crystal & symmetry & system & method & result & experimental value \\
\hline
LaIrAuGa2 (100) surface & P4/nmm & 6.4 Å film & vdW-DF-C09 & electronic DOS in a window of about ±0.2 eV centered on the Fermi energy 0.576 states/eV per atom & - \\
V3S4 (trivanadium tetrasulfide) & P63/m & F replacing S (6-fold site), 1 in 16 & PBEsol+DMFT & max. long-lived d moment (PM state) 0.419 μ_B; largest unscreened (instantaneous) d-shell local moment 1.889 μ_B & - \\
Ta & P63/mmc & (0001) surface, 9.3 Å film & spline MEAM (force field) & γ_surf 3.95 J m-2 & Ta (bcc, Im-3m): mean surface energy 2.9 J/m² (value for 0 K) \\
VGa3 & I4/mmm & Hg replacing Ga (site 2 of 2), 1 in 27 & HISS & electronic DOS in a window of about ±0.4 eV centered on the Fermi energy 0.205 states/eV per atom & - \\